| formula | symmetry | system | method | remark | result |
|---|---|---|---|---|---|
| scotlandite (PbSO3) | - | (010)-oriented surface, film 10.6 angstroms in thickness | r2SCAN+rVV10 | doubtful: it includes the strain energy of another functional's geometry | surface energy per unit area 0.56 J/m² |
| (11-20) InAlN2 surface | P3m1, no. 156 | film 8.3 angstroms in thickness | GGA-PBE | - | mean NN distance 1.931 Å; film thickness (nucleus to nucleus) 7.052 Å; shortest interatomic distance 1.818 Å |